- phenol adsorbed on Si(100)-(2×1), with one OH and one H on each dimer, and every OH on the same side of the row, coverage 0.85 per nm², intact: r2SCAN+rVV10 deformation energy of the surface 0.07 eV, deformation energy of the adsorbate 0.02 eV, interaction energy of the deformed adsorbate and surface -0.91 eV, nonlocal dispersion term of the adsorption energy -0.27 eV
- amorphous InZnO_x (In/Zn = 5/1), O atom (bonded to 2 In and 2 Zn; 3.60 Å from the defect) at an O vacancy (charge +2; the missing O was bonded to 4 In; nearest metals In at 2.1 Å, In at 2.2 Å, In at 2.4 Å, In at 2.8 Å and In at 3.6 Å): DFT-r2SCAN (remark: such values missed their lab check; a learned potential made the glass) quadrupole coupling C_Q of ¹⁷O -3.85 MHz, field-gradient asymmetry η 0.67
- a-Al2O3 (7.2 OH/nm²), reaction O-H* + MoO2Br2 → O-MoO2Br* + HBr at a full inhibitor layer of acetic acid (bound by AcOH + OH* → C2H3O2* + H2O; 5.4 per nm²), 1.11 nm² cell, gas at 10 Pa: transition-state theory on ωB97M-V//r2SCAN+rVV10 (remark: not checked against measurements; one patch of a glass that a learned potential made; the reference layer relaxed to a lower form; the slab has a lower form; with estimated vibrations) log10 of the net rate per site in s⁻¹, ignoring competing reactions (250 °C) -9.2, log10 of the net rate per site in s⁻¹, ignoring competing reactions (400 °C) -7.3, log10 of the net rate per site in s⁻¹, ignoring competing reactions (550 °C) -6.1
- gaseous CH3CHNHCH(CH3)2: ωB97M-V//ωB97X-D3(BJ) (remark: not checked against measurements) adiabatic ionization energy 5.10 eV
- reaction Mo(CH2CHCH2)Cp(CO)2* → Mo(cyclo[CCHCHCHCH])(CH2CHCH2)(CO)2* + H* on Mo(110) precovered with 1.7 (Cp) per nm², 1.75 nm² cell: harmonic transition-state theory on rev-vdW-DF2 (remark: this method missed its lab check on clean surfaces' barriers; may be too fast, as any rise to the separated fragments isn't counted) log10 of the reaction probability per collision from the gas (300 °C, if the layer doesn't block it) 0.0
- gaseous C3H8⁺, doublet, cation of: propane: ωB97X-D3(BJ) shortest C-H bond length 1.086 Å, longest C-H bond length 1.118 Å, shortest C-C bond length 1.577 Å, longest C-C bond length 1.592 Å
- o-ZrO2 (Pca21) with Ce on 12.5% of cation sites in a clustered arrangement, stress-free, Zr28Ce4O64 cell: r2SCAN+rVV10 mean static permittivity (at fixed strain) 28.1, static permittivity along the long axis a (at fixed strain) 23.4, static permittivity along b (at fixed strain) 29.2, static permittivity along the polar axis c (at fixed strain) 31.7
- Mn solute at the fcc Rh Σ3 (111)[1-10] STGB (coherent twin), substituting for Rh, 1.33 solute atoms per nm²: r2SCAN + Landauer transport (remark: this method missed its lab check on pure metals' clean boundaries; what a magnetic solute adds depends strongly on the functional; may not be converged) specific resistance added to the clean boundary's 0.0607 fΩ m², specific resistance 0.134 fΩ m², mean electron reflection probability 22.9 %, Landauer conductance per area 1.705 ×10¹⁵ S/m²